First-principles data

Crystal  Symmetry  Functional  Result
Sr4Ga2O7  P21/c  DFT (r2SCAN)  electrons per atom (filled shells, Ga 4s) 0.5; band centre from the valence band top (filled shells, Ga 4s) -4.81 eV; electrons per atom (filled shells, Ga 4p) 0.8; band centre from the valence band top (filled shells, Ga 4p) -2.51 eV; electrons per atom (filled shells, O 2p) 5.2; band centre from the valence band top (filled shells, O 2p) -1.30 eV
ZnIrBa$_{2}$N  #123  r²SCAN+rVV10  electrons per atom (filled shells, N 2p) 4.2; band centre from the Fermi level (filled shells, N 2p) -4.80 eV
AuSr$_{2}$Ba$_{2}$  #123  DFT (r2SCAN)  electrons per atom (filled shells, Ba 5p) 6.0; band centre from the Fermi level (filled shells, Ba 5p) -14.74 eV; electrons per atom (filled shells, Au 5d) 9.9; band centre from the Fermi level (filled shells, Au 5d) -4.91 eV
Pd$_{4}$Ni$_{5}$  #139  DFT (r2SCAN)  electrons per atom (filled shells, Ni 3d) 8.7; band centre from the Fermi level (filled shells, Ni 3d) -2.15 eV; electrons per atom (filled shells, Pd 4d) 9.3; band centre from the Fermi level (filled shells, Pd 4d) -3.22 eV
La3CoBi  Pm-3m  r²SCAN+rVV10  electrons per atom (filled shells, Bi 6s) 1.7; band centre from the Fermi level (filled shells, Bi 6s) -10.95 eV; electrons per atom (filled shells, Bi 6p) 3.7; band centre from the Fermi level (filled shells, Bi 6p) -2.57 eV
Y2ZrN3  I4/mmm  DFT (r2SCAN)  electrons per atom (filled shells, Y 4d) 1.5; band centre from the Fermi level (filled shells, Y 4d) -3.82 eV; electrons per atom (filled shells, Zr 4d) 2.3; band centre from the Fermi level (filled shells, Zr 4d) -3.96 eV; electrons per atom (filled shells, N 2p) 4.2; band centre from the Fermi level (filled shells, N 2p) -3.98 eV
InTlK$_{2}$Te$_{4}$  #121  r²SCAN+rVV10  electrons per atom (filled shells, K 3p) 6.0; band centre from the valence band top (filled shells, K 3p) -13.77 eV; electrons per atom (filled shells, Tl 6s) 1.3; band centre from the valence band top (filled shells, Tl 6s) -6.11 eV; electrons per atom (filled shells, Tl 6p) 1.7; electrons per atom (filled shells, In 5s) 1.1
In$_{2}$AgBa$_{3}$  #65  DFT (r2SCAN)  electrons per atom (filled shells, In 5p) 2.7; band centre from the Fermi level (filled shells, In 5p) -1.10 eV
Pd$_{3}$Rh$_{3}$Zr$_{2}$  #47  DFT (r2SCAN)  electrons per atom (filled shells, Zr 4d) 2.9; band centre from the Fermi level (filled shells, Zr 4d) -2.90 eV; electrons per atom (filled shells, Rh 4d) 8.3; band centre from the Fermi level (filled shells, Rh 4d) -2.37 eV; electrons per atom (filled shells, Pd 4d) 9.2; band centre from the Fermi level (filled shells, Pd 4d) -3.30 eV
Ir$_{6}$RhCr$_{5}$  #71  DFT (r2SCAN)  electrons per atom (filled shells, Cr 3d) 5.0; band centre from the Fermi level (filled shells, Cr 3d) -2.07 eV; electrons per atom (filled shells, Rh 4d) 8.2; band centre from the Fermi level (filled shells, Rh 4d) -3.39 eV; electrons per atom (filled shells, Ir 5d) 7.9; band centre from the Fermi level (filled shells, Ir 5d) -3.32 eV
Rh$_{5}$Ti$_{2}$P  #55  DFT (r2SCAN)  electrons per atom (filled shells, Ti 3d) 2.7; band centre from the Fermi level (filled shells, Ti 3d) -3.18 eV; electrons per atom (filled shells, Rh 4d) 8.3; band centre from the Fermi level (filled shells, Rh 4d) -3.28 eV; electrons per atom (filled shells, P 3p) 3.5; band centre from the Fermi level (filled shells, P 3p) -5.80 eV
GaLaBaO$_{4}$  #19  DFT (r2SCAN)  electrons per atom (filled shells, Ba 5p) 5.9; band centre from the valence band top (filled shells, Ba 5p) -10.58 eV; electrons per atom (filled shells, La 5d) 1.2; band centre from the valence band top (filled shells, La 5d) -2.02 eV; electrons per atom (filled shells, La 4f) 0.2; band centre from the valence band top (filled shells, La 4f) -1.16 eV